Simulation summary

When a neutral H interstitial in BeZnSe2 (space group R3m) (28-atom cell) is calculated with DFT (PBE), the total spin moment ms of the cell is 1 Bohr magnetons and the largest on-site spin moment is 0.154 Bohr magnetons.

When the Te_{Br} defect in PbFCl-type BaFBr (12.5% Te doping) is calculated with PBE+D3(BJ), the total spin moment ms of the cell is 1 Bohr magnetons and the largest on-site spin moment is 0.772 Bohr magnetons.

We ran DFT (PBE) on the neutral V_{Sn} defect in Li2SnN2 (space group P-3m1) (supercell of 45 atoms) and found that its total spin moment ms of the cell is 4 Bohr magnetons and its largest on-site spin moment is 0.566 Bohr magnetons.

We ran DFT (PBEsol) on the Bi_{Se} defect in K2Se (potassium selenide) (space group I4/mmm) (+1.5% (001) epitaxial strain, dopant fraction 1/8) and found that its total spin moment ms of the cell is 1 Bohr magnetons and its largest on-site spin moment is 0.337 Bohr magnetons.